[DFT-PBE] zinc-blende CdO, Y on the Cd site, doped with 6.25% yttrium: theoretical E_LUMO − E_HOMO = 0.000 eV
[rev-vdW-DF2] Ge2Sb2Te5 (No. 8), Pb on the Sb site (site 1 of 2), 1-in-8 replacement: theoretical E_LUMO − E_HOMO = 0.000 eV
[DFT-PBEsol] B-Ta2O5 (C2/c), neutral Ta vacancy, 28-atom cell: theoretical E_LUMO − E_HOMO = 0.826 eV
[SCAN] IrSi (No. 198): theoretical E_LUMO − E_HOMO = 0.000 eV
[DFT (r2SCAN)] Sn3SiGe4 (No. 8), neutral Ge monovacancy (next to 3 Ge and 1 Si), biaxially strained by -0.5% in the (11-20) plane (ordered-cell indices), supercell of 32 atoms: theoretical E_LUMO − E_HOMO = 0.000 eV
[r2SCAN+rVV10] GeSb2Se2Te2 (No. 160): theoretical E_LUMO − E_HOMO = 0.094 eV
[PBE+D3(BJ)] In3GaTe2Se2 (P3m1), neutral Te-on-Se antisite (site 2 of 2), 32-atom cell: theoretical E_LUMO − E_HOMO = 0.114 eV
[DFT-PBE] Zn5Mg2O7 (No. 160), Al on the Zn site (site 5 of 5), 1-in-15 replacement: theoretical E_LUMO − E_HOMO = 0.000 eV
[revPBE+D3(BJ)] Bi2SbTe3 (No. 156), neutral Te monovacancy (site 4 of 6), periodic cell with 36 atoms: theoretical E_LUMO − E_HOMO = 0.000 eV
[HSE03] rokühnite (H4FeO2Cl2): theoretical E_LUMO − E_HOMO = 3.623 eV, largest atomic spin magnetic moment = 3.689 μB
[DFT (r2SCAN)] Cd3Hg2S3Se2 (R3m): theoretical E_LUMO − E_HOMO = 0.198 eV
[HSE06@PBE] ZnLi2GeO4 (No. 7), N on the O site (site 3 of 4), doped with 6.25% nitrogen: theoretical E_LUMO − E_HOMO = 2.480 eV, cell spin magnetic moment = 1 μB, largest atomic spin magnetic moment = 0.278 μB
[vdW-DF] Cd3S2Te (No. 156), As on the Te site, biaxially strained by -3% in the ordered crystal's own (0001) plane, 1 out of 4 (remark: doubtful: the moment doesn't fit the electron count, so bands are partly filled on this k-mesh): theoretical E_LUMO − E_HOMO = 0.000 eV
[DFT (LDA)] Si2GeSn (No. 25), vanadium on the Si site (next to 2 Si and 2 Sn), doped at 1 in 16, biaxially strained by -2.4% in the (001) plane (tetragonal {001}) (remark: doubtful: the moment doesn't fit the electron count, so bands are partly filled on this k-mesh): theoretical E_LUMO − E_HOMO = 0.000 eV
[RPBE] Mo4S5Se3 (No. 156), neutral antisite Se on the Mo sublattice (site 4 of 4), periodic cell with 36 atoms: theoretical E_LUMO − E_HOMO = 0.000 eV
[PBE0] wurtzite SiC, In on the Si site, 1-in-18 replacement: theoretical E_LUMO − E_HOMO = 0.000 eV
[DFT (LDA)] SnGeSSe (R3m), neutral S vacancy, 28-atom cell: theoretical E_LUMO − E_HOMO = 0.000 eV
[DFT (LDA)] BiI (No. 2), Te on the I site (site 4 of 4), 1-in-16 replacement: theoretical E_LUMO − E_HOMO = 0.000 eV
[HSE06+D3(BJ)] Sn2CdMgO6 (No. 146), In on the Sn site (site 2 of 2), doped with 25% indium: theoretical E_LUMO − E_HOMO = 0.000 eV
[DFT-PBEsol] SiGe (P1), neutral Si vacancy (site 4 of 5), 30-atom cell: theoretical E_LUMO − E_HOMO = 0.000 eV
[r2SCANh] TiMoSeTe3 (P3m1), neutral Ti vacancy, 24-atom cell (remark: doubtful: the moment doesn't fit the electron count, so bands are partly filled on this k-mesh): theoretical E_LUMO − E_HOMO = 0.000 eV, cell spin magnetic moment = 1.5 μB, largest atomic spin magnetic moment = 0.169 μB
[LAK] SnSi2CGe2 (No. 156): theoretical E_LUMO − E_HOMO = 0.000 eV
[DFT-PBEsol] SnSi4Ge5 (No. 44), neutral antisite Si on the Ge sublattice (site 2 of 5), periodic cell with 30 atoms: theoretical E_LUMO − E_HOMO = 0.074 eV
[DFT-PBE] Ga3InAs2Sb2 (No. 38): theoretical E_LUMO − E_HOMO = 0.000 eV